{"formula": "CsCaTiF6", "sg": "C2/m", "xc": "r2SCAN+U", "Cs 5p electron count per atom (filled states)": 6.0, "mean energy of the filled cesium 5p states measured from the valence band edge [eV]": -8.93, "Ti 3d electron count per atom (filled states)": 2.0, "mean energy of the filled titanium 3d states measured from the valence band edge [eV]": -3.74, "F 2p electron count per atom (filled states)": 5.7, "mean energy of the filled fluorine 2p states measured from the valence band edge [eV]": -5.56}
{"formula": "HfNbNi2Si4", "sg": "P4mm", "xc": "r2SCAN meta-GGA", "Hf 5d electron count per atom (filled states)": 3.4, "Hf 5d-band center vs. E_F (occupied states) [eV]": -2.79, "Nb 4d electron count per atom (filled states)": 4.6, "Nb 4d-band center vs. E_F (occupied states) [eV]": -2.79, "Ni 3d electron count per atom (filled states)": 8.8, "Ni 3d-band center vs. E_F (occupied states) [eV]": -2.70}
{"formula": "Hf2CoRhAs2", "sg": "Pm", "xc": "r2SCAN meta-GGA", "As 4s electron count per atom (filled states)": 1.5, "mean energy of the filled arsenic 4s states measured from the valence band edge [eV]": -11.80, "As 4p electron count per atom (filled states)": 3.8, "mean energy of the filled arsenic 4p states measured from the valence band edge [eV]": -3.98}
{"formula": "C38H32O4Si4", "sg": "P-1", "xc": "r2SCAN+rVV10", "H 1s electron count per atom (filled states)": 0.7, "mean energy of the filled hydrogen 1s states measured from the valence band edge [eV]": -5.57, "Si 3p electron count per atom (filled states)": 1.2, "mean energy of the filled silicon 3p states measured from the valence band edge [eV]": -5.02, "C 2p electron count per atom (filled states)": 3.0, "mean energy of the filled carbon 2p states measured from the valence band edge [eV]": -4.47}
{"formula": "Y8AuSe4S3", "sg": "R-3m", "xc": "r2SCAN meta-GGA", "Y 4d electron count per atom (filled states)": 2.2, "Au 5d electron count per atom (filled states)": 9.4, "Au 5d-band center vs. E_F (occupied states) [eV]": -5.55, "Se 4p electron count per atom (filled states)": 4.6, "Se 4p-band center vs. E_F (occupied states) [eV]": -4.92, "S 3p electron count per atom (filled states)": 4.6}
{"formula": "Y2NiIrAl", "sg": "Imm2", "xc": "r2SCAN meta-GGA", "Y 4d electron count per atom (filled states)": 2.1, "Y 4d-band center vs. E_F (occupied states) [eV]": -2.48, "Ni 3d electron count per atom (filled states)": 8.9, "Ni 3d-band center vs. E_F (occupied states) [eV]": -1.94, "Ir 5d electron count per atom (filled states)": 8.1, "Ir 5d-band center vs. E_F (occupied states) [eV]": -2.86}
{"formula": "Rb3Mn2Cl8", "sg": "C2/m", "xc": "r2SCAN+U+rVV10", "Rb 4p electron count per atom (filled states)": 6.0, "Rb 4p-band center vs. E_F (occupied states) [eV]": -9.28, "Mn 3d electron count per atom (filled states)": 5.1, "Mn 3d-band center vs. E_F (occupied states) [eV]": -2.94, "Cl 3p electron count per atom (filled states)": 5.6, "Cl 3p-band center vs. E_F (occupied states) [eV]": -2.01}
{"formula": "Bi2CuF11", "sg": "P-1", "xc": "r2SCAN+U", "F 2p electron count per atom (filled states)": 5.6, "mean energy of the filled fluorine 2p states measured from the valence band edge [eV]": -3.01}
{"formula": "ZrRh6In5", "sg": "Cmmm", "xc": "r2SCAN meta-GGA", "In 5p electron count per atom (filled states)": 2.0, "In 5p-band center vs. E_F (occupied states) [eV]": -4.04}
{"formula": "MnScInBr6", "sg": "P312", "xc": "r2SCAN+U+rVV10", "Br 4p electron count per atom (filled states)": 5.5, "mean energy of the filled bromine 4p states measured from the valence band edge [eV]": -2.78}
{"formula": "C10H9NO4", "sg": "P-1", "xc": "r2SCAN+rVV10", "C 2p electron count per atom (filled states)": 2.8, "mean energy of the filled carbon 2p states measured from the valence band edge [eV]": -4.57, "H 1s electron count per atom (filled states)": 0.7, "mean energy of the filled hydrogen 1s states measured from the valence band edge [eV]": -5.48, "O 2p electron count per atom (filled states)": 4.5, "mean energy of the filled oxygen 2p states measured from the valence band edge [eV]": -3.73}
{"formula": "SrAu2BiSb", "sg": "P21/m", "xc": "r2SCAN+rVV10", "Au 5d electron count per atom (filled states)": 9.7, "Au 5d-band center vs. E_F (occupied states) [eV]": -4.96, "Bi 6s electron count per atom (filled states)": 1.9, "Bi 6s-band center vs. E_F (occupied states) [eV]": -11.07, "Bi 6p electron count per atom (filled states)": 3.6, "Bi 6p-band center vs. E_F (occupied states) [eV]": -3.21}
{"formula": "AgSCl", "sg": "Cm", "xc": "r2SCAN+rVV10", "Ag 4d electron count per atom (filled states)": 9.7, "mean energy of the filled silver 4d states measured from the valence band edge [eV]": -3.60, "S 3p electron count per atom (filled states)": 4.2, "mean energy of the filled sulfur 3p states measured from the valence band edge [eV]": -3.90, "Cl 3p electron count per atom (filled states)": 5.6, "mean energy of the filled chlorine 3p states measured from the valence band edge [eV]": -2.77}
{"formula": "Rb2BaOsO4", "sg": "I-4", "xc": "r2SCAN meta-GGA", "Rb 4p electron count per atom (filled states)": 5.9, "mean energy of the filled rubidium 4p states measured from the valence band edge [eV]": -11.13, "Ba 5p electron count per atom (filled states)": 5.9, "mean energy of the filled barium 5p states measured from the valence band edge [eV]": -13.25, "Os 5d electron count per atom (filled states)": 5.6, "mean energy of the filled osmium 5d states measured from the valence band edge [eV]": -3.69}
{"formula": "Pt2AgAu", "sg": "C2/m", "xc": "r2SCAN meta-GGA", "Pt 5d electron count per atom (filled states)": 9.0, "Pt 5d-band center vs. E_F (occupied states) [eV]": -2.78, "Ag 4d electron count per atom (filled states)": 9.8, "Ag 4d-band center vs. E_F (occupied states) [eV]": -4.36, "Au 5d electron count per atom (filled states)": 9.7, "Au 5d-band center vs. E_F (occupied states) [eV]": -4.16}
{"formula": "BaPdAuGa2", "sg": "P4/nmm", "xc": "r2SCAN meta-GGA", "Ga 4s electron count per atom (filled states)": 1.5, "Ga 4s-band center vs. E_F (occupied states) [eV]": -6.13, "Ga 4p electron count per atom (filled states)": 2.3, "Ga 4p-band center vs. E_F (occupied states) [eV]": -2.74}
{"formula": "Zr2TiNi2Pd2As4", "sg": "Pm", "xc": "r2SCAN meta-GGA", "Pd 4d electron count per atom (filled states)": 9.2, "Pd 4d-band center vs. E_F (occupied states) [eV]": -3.66, "As 4s electron count per atom (filled states)": 1.6, "As 4s-band center vs. E_F (occupied states) [eV]": -12.18, "As 4p electron count per atom (filled states)": 3.8, "As 4p-band center vs. E_F (occupied states) [eV]": -4.29}
{"formula": "C5H14N2O7Se2V", "sg": "P21", "xc": "r2SCAN+rVV10", "N 2p electron count per atom (filled states)": 3.1, "mean energy of the filled nitrogen 2p states measured from the valence band edge [eV]": -8.25, "H 1s electron count per atom (filled states)": 0.5, "mean energy of the filled hydrogen 1s states measured from the valence band edge [eV]": -6.88, "V 3d electron count per atom (filled states)": 3.0, "mean energy of the filled vanadium 3d states measured from the valence band edge [eV]": -3.53}
{"formula": "Mg7In2Ga", "sg": "P3m1", "xc": "r2SCAN meta-GGA", "Ga 4p electron count per atom (filled states)": 3.9, "Ga 4p-band center vs. E_F (occupied states) [eV]": -2.32}
{"formula": "Sr6P2ON", "sg": "C2/m", "xc": "r2SCAN+rVV10", "P 3p electron count per atom (filled states)": 4.8, "P 3p-band center vs. E_F (occupied states) [eV]": -3.42, "O 2p electron count per atom (filled states)": 5.4, "O 2p-band center vs. E_F (occupied states) [eV]": -5.44, "N 2p electron count per atom (filled states)": 4.9, "N 2p-band center vs. E_F (occupied states) [eV]": -3.03}
{"formula": "Nb5GaGe2", "sg": "I4/mcm", "xc": "r2SCAN meta-GGA", "Nb 4d electron count per atom (filled states)": 4.3, "Nb 4d-band center vs. E_F (occupied states) [eV]": -2.15, "Ga 4s electron count per atom (filled states)": 1.0, "Ga 4s-band center vs. E_F (occupied states) [eV]": -7.31, "Ga 4p electron count per atom (filled states)": 2.3, "Ga 4p-band center vs. E_F (occupied states) [eV]": -3.19}
{"formula": "Ca3Fe2W2O12", "sg": "R3m", "xc": "r2SCAN+U", "Fe 3d electron count per atom (filled states)": 5.6, "mean energy of the filled iron 3d states measured from the valence band edge [eV]": -5.60, "W 5d electron count per atom (filled states)": 3.0, "mean energy of the filled tungsten 5d states measured from the valence band edge [eV]": -4.70, "O 2p electron count per atom (filled states)": 5.1, "mean energy of the filled oxygen 2p states measured from the valence band edge [eV]": -2.68}
{"formula": "CrPSe4", "sg": "P-1", "xc": "r2SCAN+rVV10", "Cr 3d electron count per atom (filled states)": 4.7, "mean energy of the filled chromium 3d states measured from the valence band edge [eV]": -2.05, "P 3p electron count per atom (filled states)": 3.0, "Se 4p electron count per atom (filled states)": 4.4, "mean energy of the filled selenium 4p states measured from the valence band edge [eV]": -2.77}
{"formula": "Sr3Th2PuAs6", "sg": "C2/m", "xc": "r2SCAN+rVV10", "Th 6d electron count per atom (filled states)": 2.4, "Th 5f electron count per atom (filled states)": 0.5, "mean energy of the filled thorium 5f states measured from the valence band edge [eV]": -0.91, "Pu 6d electron count per atom (filled states)": 2.4, "Pu 5f electron count per atom (filled states)": 5.1, "mean energy of the filled plutonium 5f states measured from the valence band edge [eV]": -1.40}